Nb3SiB5 [P-62m, No. 189] by DFT-r2SCAN -> photon-energy span of the hyperbolic band 0.00 eV, CIE 1976 a,b chroma 6, CIE L* 88, redness (a*) -1, b* component in CIE L*a*b* color space 6, minimum principal-axis plasma energy ħω_p,min 5.73 eV
Lu5PtTe4 [C2/m, No. 12] by r²SCAN+rVV10 -> photon-energy span of the hyperbolic band 0.05 eV, CIE 1976 a,b chroma 6, CIE L* 63, redness (a*) 5, b* component in CIE L*a*b* color space 3, minimum principal-axis plasma energy ħω_p,min 1.58 eV
MgTe3 [Im-3m, No. 229] by r²SCAN+rVV10 -> photon-energy span of the hyperbolic band 0.00 eV, CIE 1976 a,b chroma 40, CIE L* 93, redness (a*) -5, b* component in CIE L*a*b* color space 40, minimum principal-axis plasma energy ħω_p,min 8.13 eV
D022 NbPd3 [I4/mmm, No. 139] by DFT-r2SCAN -> photon-energy span of the hyperbolic band 0.00 eV, CIE 1976 a,b chroma 9, CIE L* 79, redness (a*) 3, b* component in CIE L*a*b* color space -8, minimum principal-axis plasma energy ħω_p,min 3.60 eV
Ti6Si2B [P-62m, No. 189] by r²SCAN+rVV10 -> photon-energy span of the hyperbolic band 0.00 eV, CIE 1976 a,b chroma 13, CIE L* 74, redness (a*) 12, b* component in CIE L*a*b* color space 5, minimum principal-axis plasma energy ħω_p,min 1.86 eV
CsK3Au3 [P63/m, No. 176] by DFT-r2SCAN -> photon-energy span of the hyperbolic band 0.00 eV, CIE 1976 a,b chroma 2, CIE L* 58, redness (a*) 1, b* component in CIE L*a*b* color space -2, minimum principal-axis plasma energy ħω_p,min 0.76 eV
Ca3Ni4As4 [P-6m2, No. 187] by DFT-r2SCAN -> photon-energy span of the hyperbolic band 0.67 eV, CIE 1976 a,b chroma 12, CIE L* 78, redness (a*) -1, b* component in CIE L*a*b* color space 11, minimum principal-axis plasma energy ħω_p,min 2.35 eV
LiMg2Ru [Fm-3m, No. 225] by DFT-r2SCAN -> photon-energy span of the hyperbolic band 0.00 eV, CIE 1976 a,b chroma 6, CIE L* 78, redness (a*) 6, b* component in CIE L*a*b* color space 1, minimum principal-axis plasma energy ħω_p,min 4.55 eV
MgCu2Si [P63/mmc, No. 194] by DFT-r2SCAN -> photon-energy span of the hyperbolic band 0.00 eV, CIE 1976 a,b chroma 2, CIE L* 77, redness (a*) -1, b* component in CIE L*a*b* color space 1, minimum principal-axis plasma energy ħω_p,min 4.64 eV
IrSn2 [Fm-3m, No. 225] by DFT-r2SCAN -> photon-energy span of the hyperbolic band 0.00 eV, CIE 1976 a,b chroma 6, CIE L* 73, redness (a*) 2, b* component in CIE L*a*b* color space 6, minimum principal-axis plasma energy ħω_p,min 6.00 eV
Na2Li3Hg2Bi5 [P3m1, No. 156] by r²SCAN+rVV10 -> photon-energy span of the hyperbolic band 0.00 eV, CIE 1976 a,b chroma 2, CIE L* 79, redness (a*) -1, b* component in CIE L*a*b* color space 1, minimum principal-axis plasma energy ħω_p,min 1.62 eV
β-ZrSb2 by r²SCAN+rVV10 -> photon-energy span of the hyperbolic band 0.00 eV, CIE 1976 a,b chroma 3, CIE L* 77, redness (a*) -1, b* component in CIE L*a*b* color space -2, minimum principal-axis plasma energy ħω_p,min 1.43 eV